{"formula": "cinnabar (HgS)", "sg": "P3221", "case": "temperature: 600, bands: hse06, doping: 20", "xc": "Boltzmann transport at a constant relaxation time (r²SCAN's bands fitted to HSE06's, with spin-orbit coupling)", "p-type Seebeck coefficient S (CRTA, p = 10²⁰ cm⁻³, T = 600 K) [uV/K]": 312, "hole conductivity effective mass m*_c (p = 10²⁰ cm⁻³, T = 600 K) [m_0]": 1.53, "p-type Fermi surface complexity factor N_v*K* at 10²⁰ cm⁻³ and 600 K": 2.2, "maximum p-type power factor at 600 K (τ = 10 fs) [μW/(cm K²)]": 30.1, "(S²σ)_max for hole doping along the highest-PF axis (CRTA, τ = 10 fs, T = 600 K) [μW/(cm K²)]": 38.2, "thermoelectric power factor (PF) anisotropy ratio, best/worst axis, with hole doping optimised for the best axis (T = 600 K)": 2.8}
{"formula": "Bi2SnTe4", "sg": "R-3m", "case": "temperature: 600, bands: hse06, doping: 20", "xc": "Boltzmann transport at a constant relaxation time (r²SCAN's bands fitted to HSE06's, with spin-orbit coupling)", "p-type Seebeck coefficient S (CRTA, p = 10²⁰ cm⁻³, T = 600 K) [uV/K]": 171, "hole conductivity effective mass m*_c (p = 10²⁰ cm⁻³, T = 600 K) [m_0]": 0.17, "p-type Fermi surface complexity factor N_v*K* at 10²⁰ cm⁻³ and 600 K": 11.0, "maximum p-type power factor at 600 K (τ = 10 fs) [μW/(cm K²)]": 59.3, "(S²σ)_max for hole doping along the highest-PF axis (CRTA, τ = 10 fs, T = 600 K) [μW/(cm K²)]": 71.4, "thermoelectric power factor (PF) anisotropy ratio, best/worst axis, with hole doping optimised for the best axis (T = 600 K)": 1.7}